Crystal	Case	Theory	Result
third transition state of the Ga-Sb cleavage reaction in the aqueous etching of GaSb by HCl (modeled with the GaCl2(H2O)-SbH2 cluster)	3 further explicit waters, etchant at 1 mol/L, its parts already together, a path on which the metal first binds the new group; at this point: Ga-Sb breaks	ωB97M-V/SMD//B3LYP-D4	Wiberg bond index of the Ga–Sb bond to the leaving group 0.45; intrinsic atomic orbital (IAO) charge on the Ga center 0.77 e; leaving-antimony IAO charge 0.53 e
TS2 for aqueous Ga–Sb hydrolysis of Ga(OH)2(H2O)-SbH2 (GaSb cluster model) by H2O	3 further explicit waters, in pure water, hydrolysis; at this point: Ga-O forms and Ga-Sb breaks	ωB97M-V/SMD//B3LYP-D4	Wiberg bond index of the Ga–Sb bond to the leaving group 0.66; intrinsic atomic orbital (IAO) charge on the Ga center 1.12 e; leaving-antimony IAO charge 0.66 e; Wiberg bond index of the forming Ga–O bond 0.11
the second transition state in the aqueous cleavage of the Ga-Sb bond of Ga(OH)2(H2O)-SbH2 (a cluster model of GaSb) by HF	3 further explicit waters, etchant at 1 mol/L, a path on which the metal first binds the new group; at this point: Ga-Sb breaks	ωB97M-V/SMD//B3LYP-D4	Wiberg bond index of the Ga–Sb bond to the leaving group 0.17; intrinsic atomic orbital (IAO) charge on the Ga center 1.41 e; leaving-antimony IAO charge -0.45 e
1st TS for Ga-Sb cleavage with OH⁻(aq) as the etching species and the Ga(OH)2(H2O)-SbH2 cluster standing in for GaSb	3 further explicit waters, etchant at 1 mol/L, hydrolysis; at this point: Ga-O forms and Ga-Sb breaks	ωB97M-V/SMD//B3LYP-D4	Wiberg bond index of the Ga–Sb bond to the leaving group 0.30; intrinsic atomic orbital (IAO) charge on the Ga center 1.24 e; leaving-antimony IAO charge -0.44 e; Wiberg bond index of the forming Ga–O bond 0.40